Computed values

crystal  space group  case  functional  QTAIM atomic charge q(Ar) [e]  QTAIM atomic basin volume of Ar [Å3]
iridium oxide (IrO$_{2}$)  No. 136  Ar in an interstitial position, most favorable position, Ar surrounded by 6 O and 6 Ir atoms  DFT-r2SCAN  0.05  12.3